Within rev-vdW-DF2, the band of the bend of OH bonded to B (mixed with the Si-O stretch of O bonded to B and Si; B-O stretch of O bonded to B and Si; the highest in wavenumber of 3 such; one mode per cell) at the reacting site before the step B-O-H* + Hf(NMe2)4 → B-O-Hf(NMe2)3* + HNMe2 (earlier: BCl3 binds at O-H and loses Cl as HCl, then H2O replaces the grafted group's Cl with OH, releasing HCl (twice)) on α-cristobalite SiO₂(101) surface with 4.9 single silanol groups per nm² (1.6 nm² cell) (remark: such values missed their lab check in r2SCAN+rVV10) is found to have a harm. freq. of 1070 cm⁻¹.